alpha-cristobalite SiO2 (101) surface carrying 4.9 × 10¹⁴ single silanols/cm², band of the antisymmetric Si-O stretch of O bonded to two Si (one mode per cell) at the reacting site before the step O-SiMe3* + MoO2Cl2 → O-MoO2Cl* + SiMe3Cl (earlier: SiMe3(NMe2) binds at O-H and loses NMe2 as HNMe2), 1.6 nm² supercell by rev-vdW-DF2 (remark: such values missed their lab check in r2SCAN+rVV10) => harmonic wavenumber 1042 cm-1